Calculated properties

[r2SCAN+rVV10] Si0.5Ge0.5(100) with Si–OH and Ge–H on every dimer, alternating sides along the dimer row, In atom (in C2H6In; bonded to 2 C, and to O of the surface) of the adsorbed product of the step O-H* + InMe3 → O-InMe2* + CH4, 0.82 nm⁻² coverage (remark: one random arrangement of the alloy; the product may have lower forms): shortest In–C bond length = 2.13 Å, largest bond length d(In–C) = 2.14 Å, adsorbate–substrate bond distance d(In–O) = 2.08 Å, vertical position with respect to the top non-H surface atom prior to adsorption = 1.3 Å